crystal; symmetry; case; functional; remark; result
fluorinated wurtzite ZnO(0001), with 5.6 bridging F per nm², after adsorbing 7.4 HF per nm²; -; reaction HF(g) → HF(surface, split or whole), 1.08 nm² cell; r2SCAN+rVV10; "not checked against measurements; a rebuilt layer, which a real surface needn't reach; the polar slab has an unscreened field"; "integral reaction energy at this coverage, averaged from zero coverage -1.43 eV; mean differential reaction energy over the coverage step from 5.6 per nm² to this coverage -0.82 eV"
gas-phase electron-impact dissociative ionization RuH2(CO)4 + e⁻ → RuH2(CO)3⁺ (rearranged) + CO + 2e⁻; -; -; PBE0-D3(BJ)//ωB97X-D3(BJ); not checked against measurements; thermochemical threshold at 0 K 9.49 eV
SiC; P63mc; Tl on Si's site at the stacking fault (4,1) on (0001), 4H polytype, Zhdanov numbers counted towards the Si face, charge -1; HSE06 on r2SCAN geometries (VASP); "not checked against measurements; uncertain by about 0.005 eV from the potential step across the fault"; "segregation energy (on the site nearest the fault plane, negative if bound, from the bulk's hexagonal site, from the side of the polar fault on which the guest's energy is lower) 0.013 eV; segregation energy (on the lowest site near the fault, negative if bound, from the bulk's hexagonal site, from the side of the polar fault on which the guest's energy is lower) -0.075 eV"
clean (111) surface of copper; -; "reaction [C6H6N]* + SiH2I2 → I* + [C6H6N]SiH2I at a full inhibitor layer of aniline (bound by aniline → C6H6N* + ½ H2; 5.4 per nm²), less one molecule per cell,, surface cell area 1.48 nm²"; rev-vdW-DF2//r2SCAN+rVV10; not checked against measurements; "energy change of reaction from isolated reactants to adsorbed products -2.09 eV; overall reaction energy, separated reactants to separated products -1.55 eV"
α-cristobalite SiO2(101) with 4.9 single silanols per nm²; -; gain peak (mostly the O-H stretch of OH bonded to Mo) in the infrared difference spectrum (after less before, reacting groups only, field normal to the surface, 20 cm-1 line width) of the step O-MoCl4* + H2O + H2O → O-MoCl3(OH)* + HCl + H2O (earlier: MoCl5 binds at O-H and loses Cl as HCl), 1.6 nm² cell; r2SCAN+rVV10; "such values missed their lab check in r2SCAN+rVV10; the product may have lower forms"; vibrational frequency in the harmonic approximation 3677 cm⁻¹
gaseous Ir(acac)(C4H6)⁻; -; doublet, anion of: (acetylacetonato)(butadiene)iridium; ωB97X-D3(BJ); -; "Ir–O interatomic distance (central atom to ligand) 2.018 Å; shortest Ir–C bond length (central atom to ligand) 2.057 Å; longest Ir(center)–C(ligand) distance 2.101 Å; C4H6-Ir-O angle 135 degrees; O–Ir–O valence angle 90 deg"
SiHCH3 adsorbed on Co/Si-terminated CoSi(100); -; -; RPBE//rev-vdW-DF2; "the same calculation in rev-vdW-DF2 missed its lab check; some starts fell apart, so it may be short-lived"; formation energy taking CH4(g), SiH4(g) and H2(g) as reference states -0.18 eV
SiBr2CH3 adsorbed on Si-terminated TiSi(210) (axes b < c < a); -; -; r2SCAN+rVV10//rev-vdW-DF2; the same calculation in rev-vdW-DF2 missed its lab check; formation energy w.r.t. CH4(g) + SiH4(g) + HBr(g) + H2(g) -3.09 eV
the reaction CH3C(O)CHCHC(CC)CC* → CH2C(O)CHCHC(CC)CC* + H* on Ru(10-11); -; -; harmonic transition-state theory on RPBE//rev-vdW-DF2; the barrier may be far too high, as the path may not begin at the reactant's lowest pose; "log10 of the forward rate constant in s⁻¹ at 200 °C 4.5; log10 of the forward rate constant in s⁻¹ at 300 °C 5.9; log10 of the forward rate constant in s⁻¹ at 400 °C 7.0; base-10 logarithm of the per-site reverse rate constant in s⁻¹ at 300 °C and unit coverages 3.4"
amorphous In-Zn mixed oxide with a molar In-to-Zn ratio of 1:1; -; "O atom (bonded to 4 In; 3.03 Å from the defect) at interstitial H (charge -1; as H on metal; nearest metals In at 1.8 Å, Zn at 1.9 Å, In at 2.5 Å, In at 2.8 Å and Zn at 2.8 Å)"; r²SCAN; "not checked against measurements; a learned potential made the glass; usually not the lowest form at this charge; without the cell's charged background, about 0.2 eV higher per unit of positive charge; with the core hole its sign may differ"; "initial-state O 1s core-level shift (CLS) from the mean O binding energy in the defect-free film 0.07 eV; initial-state contribution to the O 1s binding energy shift, referenced to the same atom with no defect present -0.27 eV"
bare α-Al2O3(0001); -; N atom (bonded to 3 Si, and to Al of the surface) of intact adsorbed trisilylamine, coverage 0.73 per nm²; HSE06 ΔSCF on r2SCAN+rVV10 geometries; "its lab check passed, but had no case like this; at best metastable, as a reacted form is lower"; N 1s core-electron binding energy (CEBE) from the adsorbate-free substrate's vacuum level on a scale anchored to one measured line 403.17 eV
dissociative (e,2e) ionization of gas-phase Ru(PF3)3 to PF3⁺ and neutral Ru(PF3)2; -; -; ωB97M-V//ωB97X-D3(BJ); "not checked against measurements; a ground state's spin is unsure"; thermochemical threshold at 0 K 12.94 eV
gaseous VCl4⁻; -; triplet, anion of: vanadium tetrachloride; ωB97X-D3(BJ); -; "V partial atomic charge (Hirshfeld) 0.22 e; net charge on each Cl atom from Hirshfeld population analysis -0.30 e; Hirshfeld atomic spin population of vanadium 1.82; unpaired spin population on each chlorine from Hirshfeld analysis 0.05"
bixbyite indium(III) oxide; Ia-3, No. 206; magnesium interstitial defect (Mg_i), net charge +2 e; r²SCAN; -; "Mg–O distance to the 3 nearest O neighbors 2.08 Å; Mg–O bond-stretching stiffness for each of the 3 O atoms closest to Mg 2.1 eV/Å²; Mg–O distance (4th to 6th nearest O atoms) 2.21 Å; bond-stretching force constant k between Mg and its 4th through 6th closest O atoms -0.3 eV/Å²; dNN(Mg–In) 2.64 Å; radial force constant of the shortest Mg–In pair 5.9 eV/Å²"
platinum (Pt); Fm-3m, No. 225; coherent twin boundary with (111) as the twin plane, 3% out-of-plane compression, with work against the resulting constant stress counted in the energy; RPBE on r2SCAN geometries; not checked against measurements; fault energy per unit area 180 mJ/m²
product complex of the gas-phase reaction WF6 + Si(OH)(NH2)3 → W(OSi(NH2)3)F5 + HF; -; "singlet; second reactant: a molecular model of a silanol on nitride; surface modeled: silicon nitride"; r2SCAN-D4//ωB97X-D3(BJ); not checked against measurements; enthalpy change from the free reactants at 298 K -68.2 kJ/mol
H interstitial in an amorphous In-Ga mixed oxide (In:Ga = 1:2 by moles of metal); -; structure 4, 180 atoms per cell; DD-PBE0; "a learned potential made the glass; the activation energy is too high, to judge by measurements"; effective long-range hopping barrier with the deepest site as energy zero, charge +1 1.61 eV
Pb solute atom in the Σ7 (321)/[-111] symmetric tilt GB in face-centred cubic Au; -; solute coverage of one atom per 0.95 nm²; RPBE; the same calculation in r2SCAN missed its lab check; solute segregation energy to the lowest-energy site from a substitutional site in bulk Au (negative if bound) -0.55 eV
IGZO (InGaZnO4); P2/m, No. 10; iron-on-gallium substitution (FeGa), Ga and Zn ordered in rows, charge 0, spin 5/2, about Cs symmetry, nucleus: Ga with 5 O at 1.87 to 2.17 Å, 3.31 Å from the atom with the most spin, mean of 2 alike; DD-PBE0 on HSE06 geometries; -; "⁶⁹Ga quadrupolar coupling constant CQ 10.8 MHz; spin density integrated over the atom's Voronoi cell 0.006 electrons"
CaCu2Si2; I4/mmm, No. 139; relaxed using the r2SCAN functional; PBEsol + Boltzmann transport with a constant mean free path; the same calculation in r2SCAN missed its lab check; "initial slope dρ_H/dB of the ordinary Hall resistivity for B ∥ a at 295 K (negative if electron-like) 1.11 ×10⁻¹⁰ m³/C; low-field ordinary RH (295 K, H ∥ c) 0.010 ×10⁻¹⁰ m³/C; directional mean of the ordinary Hall coefficient for ωcτ ≪ 1 at 295 K (RH < 0 for electrons) 0.743 ×10⁻¹⁰ m³/C"
the gas-phase dissociation Ba(OH)2⁺ → Ba(OH)⁺ + OH; -; -; ωB97M-V//ωB97X-D3(BJ); not checked against measurements; 0 K dissociation energy 0.87 eV
Ca3Ir4Si4; I-43m; r2SCAN structure; HSE; -; average Fermi velocity 3.50 ×10⁵ m/s
surface-bound C2 on aluminum-terminated Al3Ti(110); -; -; rev-vdW-DF2; this method missed its lab check; formation energy ΔEf with respect to gaseous CH4 and H2 3.57 eV
initially bare monoclinic HfO2(-111), after adsorbing 3.1 HCl per nm²; -; 1.31 nm² cell; r2SCAN+rVV10; a rebuilt layer, which a real surface needn't reach; "initial-state mean Bader charge of the surface oxygen atoms that go on to bond 1 added H -1.28 e; q_O from Bader analysis, averaged over surface O with 1 bonded added H, after modification -1.31 e; mean interatomic distance, prior to modification, along the O–Hf back bonds that stay intact, for surface O binding 1 added H 2.021 Å; mean interatomic distance along intact O–Hf back bonds in the modified surface, for surface O binding 1 added H 2.148 Å"
AlH(CH3)2F* + TaF4* → Ta(CH3)F4* + AlH(CH3)F* step on the (110) surface of Al3Ta with Al termination; -; -; optB88-vdW//rev-vdW-DF2; this method puts whole depositions too far uphill; reaction energy E_rxn, non-interacting separate adsorbates 0.07 eV
an isolated pair of neutral Mn and Ge atoms; -; lowest electronic state found, classical scattering by the repulsive part of the potential, by centre-of-mass energy; scalar-relativistic LDA; not checked against measurements; "diffusion cross section at 100 eV 3.58 Å²; diffusion cross section at 300 eV 2.22 Å²; diffusion cross section at 1000 eV 1.15 Å²; diffusion cross section at 3000 eV 0.586 Å²"
HfPtAl; P-62c, No. 190; relaxed using the r2SCAN functional; LAK; -; "areal ballistic conductance for transport normal to the (0001) plane 0.361 ×10¹⁵ S/m²; areal ballistic conductance for transport normal to the (10-10) plane 0.185 ×10¹⁵ S/m²; areal ballistic conductance for transport normal to the (11-20) plane 0.187 ×10¹⁵ S/m²; areal ballistic conductance for transport normal to the (10-11) plane 0.292 ×10¹⁵ S/m²"
gas-phase reaction HfCpCl3 + Si(OH)3(Si(OH)3) → Hf(Si(OH)3)CpCl2 + SiCl(OH)3; -; "second reactant: a molecular model of an oxygen vacancy, which is an Si-Si bond; surface modeled: silica"; r2SCAN-D4//ωB97X-D3(BJ); "not checked against measurements; the saddle lies below the separated products; another of the model's groups binds in the highest saddle, which may lie too low; a far lower saddle may exist"; activation enthalpy ΔH‡ at 298 K for the singlet pathway from isolated reactants 41.7 kJ/mol
Os; P63/mmc; slip by 1/3[-12-10] on (10-11); PBEsol on r2SCAN geometries; not checked against measurements; unstable stacking fault energy γ_usf with relaxation only normal to the slip plane 2271 mJ/m²
SiHOC(CF3)(CHC(CF3)(O))* → hfac* + SiH* on Rh(111); -; hfac: hexafluoroacetylacetonate; harmonic transition-state theory on r2SCAN+rVV10//rev-vdW-DF2; "the same calculation in rev-vdW-DF2 missed its lab check on barriers; the slab's lower magnetic state isn't used"; "log10 of the forward rate constant in s⁻¹ at 200 °C 5.7; log10 of the forward rate constant in s⁻¹ at 300 °C 7.0; log10 of the forward rate constant in s⁻¹ at 400 °C 7.9; base-10 logarithm of the per-site reverse rate constant in s⁻¹ at 300 °C and unit coverages 8.5"
adlayer of IrCp on Ir(211); -; supercell area of 1.82 nm²; rev-vdW-DF2; -; "Φ at 0.5 adsorbates per nm² 4.81 eV; average Bader charge per adsorbate at a coverage of 0.5 nm⁻² 0.33 e; Φ at 1.1 adsorbates per nm² 4.33 eV; average Bader charge per adsorbate at a coverage of 1.1 nm⁻² 0.27 e; Φ at 1.6 adsorbates per nm² 3.99 eV; average Bader charge per adsorbate at a coverage of 1.6 nm⁻² 0.21 e"
the gas-phase dissociative ionization e⁻ + SnH2(OMe)2 → SnH2(OMe)⁺ + OCH3 + 2 e⁻; -; -; B2GP-PLYP-D3(BJ)//ωB97X-D3(BJ); not checked against measurements; thermochemical threshold at 0 K 10.63 eV